DFT results

PBE0-D3(BJ)/SMD//B3LYP-D4 run on process Cl₂ + In(OH)₂(PH₂)(H₂O) → PH₂Cl + InCl(OH)₂(H₂O) in the aqueous phase, 1 M undissociated species in pure water, implicit solvent only (remark: checked against only a few measurements) finished: Gibbs free energy change for the reaction at 25 °C = -245.5 kJ/mol
ωB97M-V without VV10//ωB97X-D3(BJ) run on gaseous AlMePh, name: methyl(phenyl)aluminium (remark: not checked against measurements) finished: average static electronic dipole polarizability = 18.6 Å³
DFT-r2SCAN run on amorphous InGaZnO4 of low density (5.53 g/cm³), Zn atom (bonded to 4 O; to 5 O without the defect; 2.13 Å from the defect) at an O vacancy (charge +2; the missing O was bonded to 1 In, 1 Ga and 1 Zn; nearest metals Ga at 2.0 Å, Zn at 2.1 Å, In at 2.3 Å, Ga at 2.6 Å and Ga at 3.3 Å) (remark: not checked against measurements; a learned potential made the glass; includes a lasting rearrangement of the glass; without the cell's charged background, about 0.2 eV higher per unit of positive charge; with the core hole its sign may differ) finished: initial-state Zn 1s core-level binding energy shift relative to the Zn average in the defect-free film = 0.16 eV, initial-state Zn 1s core-level binding energy shift relative to the same atom in the defect-free structure = 0.43 eV
RPBE//rev-vdW-DF2 run on SiBrI₃(ads) → SiBrI₂(ads) + I(ads) on hexagonal MoSi₂(101̄1) (Si termination) (remark: not checked against measurements; the surface itself rearranges) finished: surface reaction energy ΔE, each adsorbate in its own cell = -0.82 eV
HSE06 on r2SCAN+rVV10 geometries run on monolayer SnSe2 on a polar monolayer of α-In2Se3-type Ga2Se3, 1×1 on 1×1 cells, the polar layer strained to fit, the polar layer's dipole towards SnSe2, which lies on its fourfold side (remark: not checked against measurements) finished: ΔE_v (SnSe₂ edge minus polar-layer edge) = -1.089 eV, valence band maximum of SnSe₂ relative to the vacuum level below the polar layer = -7.796 eV, CBM of SnSe₂ relative to the CBM of the polar layer = -1.596 eV, conduction-band minimum (CBM) energy of SnSe₂, with the vacuum level below the polar layer set to zero = -6.303 eV
B2GP-PLYP-D3(BJ)//ωB97X-D3(BJ) run on the gas-phase dissociative electron attachment e⁻ + Ta(O)Me → TaMe + O⁻ (remark: not checked against measurements) finished: thermochemical threshold at 0 K = 6.75 eV
RPBE on rescaled r2SCAN geometries run on WSi2 (I4/mmm), free-standing 0.23 nm thick (110) film, 1 atomic layer (remark: this method missed its lab check on elements' work functions) finished: workfunction ϕ = 4.66 eV
DFT-r2SCAN run on (111) twin boundary in m-ZrO₂ finished: shortest O-O distance = 2.43 Å, closest O-Zr distance = 1.97 Å, shortest Zr-Zr distance = 3.28 Å
r2SCAN+rVV10 run on a free-standing (101) film of 6 cation layers cut from polar orthorhombic (Pca21) HfO2, polar axis c, with 1 × (OH⁻ added on the positive face and H⁺ added on the negative face) per 36 Å² cell (remark: not checked against measurements; sensitive to the arrangement of H; the k-mesh can miss a band edge) finished: χ (bulk CBM, P⁺ surface) = 1.47 eV, electron affinity from the bulk CBM at the negative polar surface = 1.34 eV
rev-vdW-DF2//r2SCAN+rVV10 run on Ru (0001), bare, reaction [C4H7O]* + Ru(chd)(CO)3 → [C4H7O]Ru(chd)(CO)2* + CO (Ru(chd)(CO)3 = tricarbonyl(1,3-cyclohexadiene)ruthenium) at a full inhibitor layer of butanal (bound by butanal → C4H7O* + ½ H2; 3.8 per nm²), less one molecule per cell,, 1.57 nm² supercell (remark: not checked against measurements; a spectator ligand has slipped on or left its metal) finished: reaction energy before product desorption, relative to the separated reactants = -0.81 eV, ΔE, separated reactants → separated products = -0.64 eV
DFT-r2SCAN run on O vacancy in amorphous In–Ga–O with a cation ratio In:Ga of 2:1, model 2 (180 atoms/cell) (remark: a learned potential made the glass; not checked against measurements; the RPA puts such levels lower in energy) finished: (+2/0) charge transition level below the conduction band minimum, between the most stable site of each charge state = -0.59 eV
LAK on r2SCAN geometries run on amorphous Ga2O3, H atom (neighbours Ga at 1.71 Å (which has 4 O), Ga at 1.92 Å (3 O), Ga at 2.02 Å (5 O); nearest O at 2.31 and 2.40 Å) at an O vacancy holding one H (charge 0; as H on metal; the missing O was bonded to 4 Ga; nearest metals Ga at 1.6 Å, Ga at 2.0 Å, Ga at 2.2 Å, Ga at 2.2 Å and Ga at 3.3 Å) (remark: not checked against measurements; a learned potential made the glass; it may ionize in a larger cell; this form is never the stable one in HSE06) finished: Fermi contact term of the ¹H hyperfine interaction = 71 MHz, weakest principal hyperfine coupling to the hydrogen-1 nucleus = 60.0 MHz, ¹H hyperfine interaction along the principal axis of second-strongest coupling = 63.0 MHz, strongest principal hyperfine coupling to the hydrogen-1 nucleus = 91.0 MHz
transition-state theory on optB88-vdW//r2SCAN+rVV10 run on W (110), bare, reaction SiH3(NiPr2) → SiH2(NiPr2)* + H* (SiH3(NiPr2) = (diisopropylamino)silane), 10 Pa gas pressure, 1.13 nm² cell (remark: r2SCAN+rVV10 missed its lab check on sticking probabilities; an upper limit; no saddle was found; other bonds change too) finished: log₁₀ of the net reaction rate per surface site (s⁻¹) at 150 °C, side reactions ignored = 4.3, log₁₀ of the net reaction rate per surface site (s⁻¹) at 250 °C, side reactions ignored = 4.3, log₁₀ of the net reaction rate per surface site (s⁻¹) at 350 °C, side reactions ignored = 4.3, log₁₀ of the net reaction rate per surface site (s⁻¹) at 450 °C, side reactions ignored = 4.2
DD-PBE0 run on interstitial N₂ molecule in amorphous In-Ga-Zn oxide (In:Ga:Zn = 1:3:2), adjacent to a void, where the charge 0 state is an N₂ molecule with no metal bound to either N, Fermi energy at the conduction band edge, relative to gaseous N₂ (remark: a learned potential made the glass; not checked against measurements; without dispersion; one site in one model) finished: formation energy of the defect in the 0 charge state = 1.17 eV
r2SCAN+rVV10 run on In-Ta co-doped Pbcn ZrO₂ (6.25 cat.% In, 6.25 cat.% Ta), relaxed lattice parameters and positions (zero stress), one Zr₂₈In₂Ta₂O₆₄ SQS, no configurational averaging (remark: not checked against measurements) finished: ΔE relative to the polar Pca2_1 phase = 83.9 meV per formula unit
DFT-r2SCAN run on zinc-blende GaP (F4̄3m), interstitial phosphorus (Pᵢ), charge +1, Cs symmetry, local vibrational mode: the 3rd highest of 6 found about its light atoms (remark: further local modes may be missing) finished: mode KE fraction on P at 2.19 Å from the defect P (maximum over 2 such atoms) = 0.30, fraction of the mode's kinetic energy on a P atom 2.19 Å from the defect P (smaller fraction of 2 such atoms) = 0.29, fractional contribution of the defect's phosphorus atom to the kinetic energy of the mode = 0.14, squared amplitude of the normalized mass-weighted eigenvector on a nearby P atom (larger value of 2 such atoms) = 0.09, squared amplitude of the normalized mass-weighted eigenvector on a Ga atom 2.21 Å from the defect P = 0.04, fraction of the mode's kinetic energy on a nearby P atom (smaller contribution of 2 such atoms) = 0.02
RPBE run on diffusion of the pair of substitutional Cl and a vacancy on Ni sites along the Σ3 (111)[1-10] symmetric tilt grain boundary in CsCl-type NiAl (remark: not checked against measurements) finished: defect formation energy at the boundary minus that of the same defect in bulk NiAl = -2.12 eV
PBEsol on rescaled r2SCAN geometries run on one additional H atom incorporated in an amorphous W₂N matrix, zero-point energy omitted, average of the model structures (remark: not checked against measurements; the glass itself settled at a site, which makes this unsure; a learned potential made the glass) finished: lowest site solution energy per atom referenced to gaseous H₂ = -0.49 eV
harmonic transition-state theory on RPBE//rev-vdW-DF2 run on splitting of surface-bound C₂H₆ into 2 surface-bound CH₃ fragments on silicon-terminated NbSi₂(101̄2) finished: log10 of the reverse rate coefficient in s⁻¹ per surface site at 300 °C, for unit coverages of the reacting species = -9.3, reactive sticking coefficient at 300 °C (log10) = -23.7
r2SCAN+rVV10//rev-vdW-DF2 run on dissociation of adsorbed AlHCl₂ into adsorbed AlCl₂ and H on Cu(111) (remark: the same calculation in rev-vdW-DF2 missed its lab check) finished: activation barrier relative to the adsorbed reactant = 0.04 eV, energy of the activated complex relative to the reactant in the gas phase = -1.83 eV
DFT-r2SCAN run on N on O's site in amorphous Ga-Zn oxide (Ga:Zn = 2:1), charge 0, with N bonded to Ga at 1.89 Å, Ga at 1.91 Å, Zn at 2.00 Å (remark: a learned potential made the glass) finished: q_Bader of that N = -1.16 e
B3LYP-D4/C-PCM with 12 explicit outer waters run on aqueous [TiO(HPO4)(H2O)4], octahedral, singlet, ligand bound by 1 phosphoryl O, protonated at phosphoryl O; ligand, in any protonation state: phosphate finished: mean Ti–O_phosphoryl distance = 1.932 Å, average titanium–oxo bond length = 1.644 Å, d_avg(Ti–OH₂) = 2.248 Å, number of hydrogen bonds accepted from the solute by outer-shell water molecules = 7, number of solute–outer water hydrogen bonds with the solute as acceptor = 6
ωB97M-V//r2SCAN+rVV10 run on α-cristobalite SiO2(101) with 4.9 single silanols per nm², HfCl4 adsorbed, 1.63 nm² cell (remark: not checked against measurements) finished: energy change on adsorption of the intact molecule (negative if bound) = -1.25 eV
DD-PBE0 on HSE06 geometries run on HfSiO4 (I41/amd), Al on Si's site, charge 0, spin 1/2, about Cs symmetry, nucleus: Hf with 8 O at 2.09 to 2.35 Å, 2.35 Å from the atom with the most spin (remark: a lower, rearranged state exists; the isotropic part lacks core polarization) finished: A_iso(¹⁷⁷Hf) = -10.0 MHz, dipolar ¹⁷⁷Hf hyperfine coupling constant T (A∥ = a_iso + 2T) = -0.52 MHz